Simulation summary

We ran rev-vdW-DF2 on the band of the O-H stretch of OH bonded to Ga and In (one mode per cell) at the reacting site before the step O-H* + SiH3(NiPr2) → O-SiH3* + HNiPr2 on amorphous InGaZnO4 surface carrying 6.9 × 10¹⁴ OH/cm² (1.2 nm² cell) (remark: one small patch, and a learned potential made the glass) and found that its mean length of the stretching bonds is 0.975 Å.